Calculations on an O-site vacancy in wolframite InTaO4 (4g (0.24, 0.12, 0.6)) with r2SCAN with HSE06 band edges (remark: further charges may be stable) yield a (2+/0) charge transition level above the VBM of 3.26 eV, a (2+/0) charge transition level below the CBM of 2.04 eV, a (0/1-) charge transition level above the VBM of 4.75 eV, a (0/1-) charge transition level below the CBM of 0.55 eV, a (1-/2-) charge transition level above the VBM of 4.92 eV and a (1-/2-) charge transition level below the CBM of 0.38 eV.